At the r²SCAN+rVV10 level, a surface O atom (bonded to 3 Zr, and to Hf of the adsorbate; 0.9 Å below the adsorbate-free surface's top heavy atom) beside the adsorbed product of the step O-H* + Hf(NEtMe)4 → O-Hf(NEtMe)3* + HNEtMe on hydroxylated m-ZrO2(-111) at a bridging OH coverage of 4.5 nm⁻² (surface coverage 0.75 nm⁻²) (remark: the product may have lower forms) shows a shortest O–Zr bond length of 2.20 Å, a maximum O–Zr bond length of 2.35 Å and a d(O–Hf_ads) of 2.19 Å.